Calculated properties

tetragonal NiCo₅Fe₄ (#123); PBEsol; E_f 0.01 eV/atom
rhombohedral AuK₅CS (#160); PBE; E_f 0.00 eV/atom
hexagonal Y₄P₂Te₃ (#187); r²SCAN; E_f -1.08 eV/atom
Nd2Ru3Fe3Si4 (P2/m); PBEsol; E_f -0.57 eV/atom
rhombohedral Fe₂RuBiO₆ (#146); PBE (remark: doubtful: it includes the strain energy of another functional's geometry); E_f -1.10 eV/atom
L12 Rh₃Ta (#221); r²SCAN; E_f -0.65 eV/atom
ZrSeTe, nanosheet; rVV10 (remark: doubtful: it includes the strain energy of another functional's geometry); E_f -0.95 eV/atom
orthorhombic YLu₂N₃ (#71); optB88-vdW; E_f -2.10 eV/atom
rhombohedral TiSiC₂ (#160); revTPSS (remark: doubtful: it includes the strain energy of another functional's geometry); E_f -0.14 eV/atom
tetragonal NbSrO₃ (#127); LAK (remark: doubtful: it includes the strain energy of another functional's geometry); E_f -3.02 eV/atom
hexagonal Ni₂Pt₂GeSi (#187); LDA (remark: doubtful: it includes the strain energy of another functional's geometry); E_f -0.37 eV/atom
trigonal W₂Nb₂Se₅Te₃ (#156); rSCAN (remark: doubtful: it includes the strain energy of another functional's geometry); E_f -0.60 eV/atom
rhombohedral Ga₇N₂P₅ (#160); PET-OMat-S (machine-learned potential); E_f -0.27 eV/atom
Au3In (P-6m2); r²SCAN (remark: doubtful: it includes the strain energy of another functional's geometry); E_f 0.00 eV/atom
monoclinic Cr₈NiCd₃O₁₆ (#8); PBE+U; E_f -2.11 eV/atom
Au2CuSn3 (P63/mmc); PBE (remark: doubtful: it includes the strain energy of another functional's geometry); E_f -0.08 eV/atom
ThNi2Si2 (I4/mmm); AM05 (remark: doubtful: it includes the strain energy of another functional's geometry); E_f -0.94 eV/atom
orthorhombic AlInMn (#69); PBEsol; E_f 0.01 eV/atom
monoclinic GaInCo₃O₆ (#8); PBE+U; E_f -1.68 eV/atom
rhombohedral GaZn₂Li₂Sb (#160); MACE-MPA-0 (machine-learned potential); E_f -0.24 eV/atom
tetragonal SnTiSr₂O₆ (#123); PBE; E_f -2.66 eV/atom
hexagonal NbGaC₂ (#186); r²SCAN (remark: doubtful: it includes the strain energy of another functional's geometry); E_f 0.20 eV/atom
cubic ZrSiO₄ (zirconium silicate) (#216); LDA; E_f -3.25 eV/atom; vs measured: ZrSiO4 (zircon, I41/amd): formation enthalpy -3.4959 eV/atom (298 K)
Na2MgCd (P63/mmc); MACE-MPA-0 (machine-learned potential); E_f -0.02 eV/atom